V4O9 in Pnma was studied in r2SCAN+U (remark: the magnetic order is undecided), where its site magnetic moment (max.) equals 0.68 Bohr magnetons, its saturation magnetization equals 0.15 T, its abs((N_↑ − N_↓)/(N_↑ + N_↓)) at E_F equals 100 % and its min(E_non-FM) − E_FM equals 3 meV per magnetic atom.
La7Cu16ScO32 in C2, No. 5 was studied in HSE, where its calculated E_g equals 2.1 eV.
The (110) surface of CeCo9Si4 in I4/mcm was studied in r²SCAN, where its DFT-r2SCAN H2O adsorption energy equals -0.83 eV, its DFT-r2SCAN NH3 adsorption energy equals -1.00 eV and its ΔE_ad(H2O) − ΔE_ad(NH3) from DFT with r²SCAN equals 0.17 eV.
Ba3Ti3O8 in Cmcm, No. 63 was studied in r²SCAN, where its cell volume per atom equals 14 Å³ per atom.
Within a search for surface states (r2SCAN), Cd3BeS4 in I-42m, No. 121 (face: (1 0 2), atoms: as cut) is found to have a calculated surface band gap of 1.85 eV.
Mg5SeS4 in I4/mmm was studied in r2SCAN+U, scaled to measurement, where its Mn²⁺ luminescence energy from r2SCAN+U equals 1.85 eV.
The (112) surface of LaAuBi2 in P4/nmm was studied in r2SCAN+rVV10, where its specific surface energy equals 0.8 J/m^2.
Within r²SCAN, NaV11Ga8C4 in C2, No. 5 (ISPIN = 1) is found to have a heat of formation of -0.3 eV/atom.